{"formula": "CoFe", "sg": "R-3m", "case": "(10-10) surface, 5.0 Å film", "xc": "MEAM (force field)", "surface energy γ [J/m^2]": 2.27}
{"formula": "(1 1 0)-oriented zinc-blende gallium bismide surface", "sg": "No. 216", "case": "9.0 Å film", "xc": "r²SCAN", "remark": "doubtful: it includes the strain energy of another functional's geometry", "surface energy γ [J/m^2]": 0.40}
{"formula": "(0 1 0)-oriented Sc3AlN4 surface", "sg": "No. 11", "case": "6.2 Å film", "xc": "SCAN", "remark": "doubtful: it includes the strain energy of another functional's geometry", "surface energy γ [J/m^2]": 2.68}
{"formula": "(11-20)-oriented InGaSb2 surface", "sg": "No. 156", "case": "6.7 Å film", "xc": "PET-MAD-S 1.6+D3(BJ) (machine-learned potential)", "surface energy γ [J/m^2]": 0.57}
{"formula": "(1 0 0)-oriented BaMgGe surface", "sg": "No. 129", "case": "6.9 Å film", "xc": "MACE-MPA-0 (machine-learned potential)", "surface energy γ [J/m^2]": 0.69}
{"formula": "Ru2CoCuAl2", "sg": "Cmmm", "case": "(100) surface, 8.2 Å film", "xc": "MACE-MPA-0 (machine-learned potential)", "surface energy γ [J/m^2]": 2.17}
{"formula": "(0 0 1)-oriented rock-salt potassium fluoride surface", "case": "13.6 Å film", "xc": "r²SCAN", "remark": "doubtful: it includes the strain energy of another functional's geometry", "surface energy γ [J/m^2]": 0.23}
{"formula": "AgCu2Sn", "sg": "P21/m", "case": "(010) surface, 9.0 Å film", "xc": "PBEsol", "remark": "doubtful: it includes the strain energy of another functional's geometry", "surface energy γ [J/m^2]": 0.98}
{"formula": "(0 0 1)-oriented TiTa2N3 surface", "sg": "No. 139", "case": "19.5 Å film", "xc": "LDA", "remark": "doubtful: it includes the strain energy of another functional's geometry", "surface energy γ [J/m^2]": 1.50}
{"formula": "(0 0 1)-oriented β-molybdenum digermanide surface", "sg": "No. 139", "case": "16.4 Å film", "xc": "PBE", "remark": "doubtful: it includes the strain energy of another functional's geometry", "surface energy γ [J/m^2]": 1.38}
{"formula": "(0 1 0)-oriented HfZr2CN2 surface", "sg": "No. 44", "case": "4.6 Å film", "xc": "PBE", "remark": "doubtful: it includes the strain energy of another functional's geometry", "surface energy γ [J/m^2]": 1.64}
{"formula": "karrooite (magnesium dititanate)", "case": "(0 0 1) slab, 15.0 Å film", "xc": "MACE-MPA-0 (machine-learned potential)", "surface energy γ [J/m^2]": 1.11}
{"formula": "NaZnSb (sodium zinc antimonide)", "sg": "No. 129", "case": "(1 0 0) slab, 4.4 Å film", "xc": "PBEsol", "surface energy γ [J/m^2]": 0.41}
{"formula": "(1 1 0)-oriented MnCrGe2 surface", "sg": "No. 225", "case": "6.2 Å film", "xc": "MACE-MPA-0 (machine-learned potential)", "surface energy γ [J/m^2]": 0.59}
{"formula": "Cu (copper)", "sg": "No. 225", "case": "(1 1 0) slab, 7.5 Å film", "xc": "SevenNet-l3i5 (machine-learned potential)", "surface energy γ [J/m^2]": 1.62, "lab value": "Cu (fcc, Fm-3m): mean surface energy = 1.7 J/m²"}
{"formula": "(11-20)-oriented PtSTe surface", "sg": "No. 156", "case": "7.7 Å film", "xc": "PBE+rVV10L", "remark": "doubtful: it includes the strain energy of another functional's geometry", "surface energy γ [J/m^2]": 1.11}
{"formula": "(1 0 1)-oriented BaCu2As2 surface", "sg": "No. 139", "case": "11.8 Å film", "xc": "r²SCAN", "surface energy γ [J/m^2]": 0.67}
{"formula": "CoNiB", "sg": "Ima2", "case": "(010) surface, 9.8 Å film", "xc": "PBEsol", "surface energy γ [J/m^2]": 3.24}
{"formula": "(1 0 0)-oriented TiTaSi2 surface", "sg": "No. 71", "case": "5.4 Å film", "xc": "PW91", "remark": "doubtful: it includes the strain energy of another functional's geometry", "surface energy γ [J/m^2]": 1.96}
{"formula": "CuPt-ordered In2PAs", "sg": "R3m", "case": "(11-20) surface, 4.2 Å film", "xc": "PBEsol", "surface energy γ [J/m^2]": 0.50}
{"formula": "K", "sg": "Im-3m", "case": "(110) surface, 11.1 Å film", "xc": "r²SCAN", "remark": "doubtful: it includes the strain energy of another functional's geometry", "surface energy γ [J/m^2]": 0.11, "lab value": "K (bcc, Im-3m): mean surface energy = 0.149 J/m²"}
{"formula": "(1 0 0)-oriented HfZrGe2 surface", "sg": "No. 59", "case": "4.0 Å film", "xc": "PBE", "surface energy γ [J/m^2]": 1.57}
{"formula": "(10-10)-oriented 4H-elemental silver surface", "case": "5.1 Å film", "xc": "PBE", "surface energy γ [J/m^2]": 0.75, "lab value": "Ag (Fm-3m): mean surface energy = 1.14 J/m² (crystal-vapor)"}
{"formula": "(11-20)-oriented hexagonal zinc telluride surface", "sg": "No. 186", "case": "6.5 Å film", "xc": "LDA", "remark": "doubtful: it includes the strain energy of another functional's geometry", "surface energy γ [J/m^2]": 0.41, "lab value": "ZnTe (F-43m): surface energy = 0.56 J/m² ((110) face, fracture energy, fracture experiments)"}
{"formula": "YAlSi", "sg": "Cmcm", "case": "(100) surface, 6.0 Å film", "xc": "PBE", "remark": "doubtful: it includes the strain energy of another functional's geometry", "surface energy γ [J/m^2]": 1.27}
{"formula": "(1 1 0)-oriented CsCl-type ruthenium monoaluminide surface", "case": "17.0 Å film", "xc": "PBEsol", "surface energy γ [J/m^2]": 2.57}
{"formula": "(1 0 0)-oriented CrCoCu surface", "sg": "No. 44", "case": "5.0 Å film", "xc": "optB88-vdW", "remark": "doubtful: it includes the strain energy of another functional's geometry", "surface energy γ [J/m^2]": 2.77}
{"formula": "(1 0 0)-oriented PbMgO2 surface", "sg": "No. 129", "case": "8.0 Å film", "xc": "PBE+D3", "surface energy γ [J/m^2]": 1.21}
{"formula": "(1 1 1)-oriented CaF2-type cobalt disilicide surface", "case": "15.5 Å film", "xc": "PBE", "surface energy γ [J/m^2]": 1.42}
{"formula": "(0 0 1)-oriented GeSiO4 surface", "sg": "No. 14", "case": "7.0 Å film", "xc": "PBE+D3", "remark": "doubtful: it includes the strain energy of another functional's geometry", "surface energy γ [J/m^2]": 1.62}
{"formula": "(10-10)-oriented ScRuGe surface", "sg": "No. 189", "case": "5.9 Å film", "xc": "PET-OMAD-S (machine-learned potential)", "surface energy γ [J/m^2]": 2.12}
{"formula": "Nb2C (niobium subcarbide)", "sg": "No. 164", "case": "(10-10) slab, 10.9 Å film", "xc": "PBEsol", "remark": "doubtful: it includes the strain energy of another functional's geometry", "surface energy γ [J/m^2]": 3.29}